DFT results

PbMnF6 (space group R-3m)
functional: PET-OMat-S (machine-learned potential)
remark: without LO-TO splitting
top optical phonon: 565 cm-1

LuCr2Si2 (space group I4/mmm)
functional: DFT-PBEsol
remark: without LO-TO splitting
top optical phonon: 450 cm-1

KLi2F3 (space group Immm), -1.6% biaxial strain in the (010) plane
functional: DFT-PBEsol
remark: without LO-TO splitting
top optical phonon: 501 cm-1

NiRh2 (space group I4/mmm, no. 139)
functional: DFT-PBEsol
remark: without LO-TO splitting
top optical phonon: 260 cm-1